HSE06 gives cesium niobate (P4mm) a calculated minimum direct band gap of 3.92 eV, a calculated band gap including spin-orbit coupling of 3.07 eV, a crystallographic density D_x of 5.03 g/cm3 and a formation energy ΔE_cp relative to the most competing phases of 61 meV per atom. the study of a defect (r2SCAN, against HSE06's band edges) gives a phosphorus atom occupying a sulfur lattice site in CuGaSnSeS3 (C2/m) a dopant formation energy ΔE_f at E_F = E_VBM + E_g/2 of 1.22 eV. r2SCAN+rVV10 gives In3Se4S (Cm) an E_f of -0.57 eV/atom. r2SCAN predicts that Ag2Hg2SiSe2S3 (C2) has a crystallographic density D_x of 6.12 g/cm3, a formation energy ΔE_cp relative to the most competing phases of 53 meV per atom and a cohesive energy of 2.86 eV/atom.